## amorphous InGaZnO4 generated with a cooling rate of 3 K/ps, In atom (bonded to 6 O; 3.77 Å from the defect) at interstitial H (charge +1; as a hydroxyl; nearest metals Zn at 2.4 Å, In at 2.6 Å, In at 2.7 Å, Zn at 2.9 Å and Zn at 3.0 Å)
r2SCAN results
remark: not checked against measurements; a learned potential made the glass; without the cell's charged background, about 0.2 eV higher per unit of positive charge; with the core hole its sign may differ
initial-state ΔBE(In 1s) vs. the In mean in the defect-free film: 0.45 eV
defect-induced initial-state shift in the In 1s binding energy of the same atom: 0.08 eV